With HSE06, we obtain for NH3 (space group P2_13) a calculated minimum direct band gap of 6.25 eV and a calculated E_gap with SO coupling of 6.25 eV. With HSE06, we obtain for BaCa6O(PO4)4 (space group R-3m) a calculated minimum direct band gap of 6.06 eV and a calculated E_gap with SO coupling of 6.06 eV. Calculations on CsCuICl6 (space group P1) with HSE06 yield a calculated minimum direct band gap of 2.78 eV and a calculated E_gap with SO coupling of 2.60 eV. With HSE06, we obtain for LaAg5Cl8 (space group I-4) a calculated minimum direct band gap of 3.64 eV and a calculated E_gap with SO coupling of 3.39 eV. With HSE06, we obtain for YPSe2S2 (space group P-1) a calculated minimum direct band gap of 2.51 eV and a calculated E_gap with SO coupling of 2.43 eV. Calculations on Ra2LuAg5S6 (space group C2/m) with r²SCAN yield a calculated minimum direct band gap of 1.66 eV and a calculated E_gap with SO coupling of 1.66 eV. With HSE06, we obtain for Sr4CaFe2O6S2 (space group P-4m2) a calculated minimum direct band gap of 3.72 eV. With HSE06, we obtain for C8H16Ba2O14 (space group P-1) a calculated minimum direct band gap of 6.33 eV and a calculated E_gap with SO coupling of 6.33 eV. With HSE06, we obtain for Np4PuS10 (space group I4/m) a calculated minimum direct band gap of 1.42 eV. Calculations on KEuCuH4 (space group P2_1/m) with HSE06 yield a calculated minimum direct band gap of 2.24 eV. Calculations on CsRbOs2O8 (space group C2/m) with r2SCAN+rVV10 yield a calculated minimum direct band gap of 0.18 eV and a calculated E_gap with SO coupling of 0.18 eV. With HSE06, we obtain for NaPb2ScCl8 (space group P2/m) a calculated minimum direct band gap of 4.26 eV, a calculated E_gap with SO coupling of 3.82 eV and a calculated min. direct gap (incl. SOC) of 3.82 eV.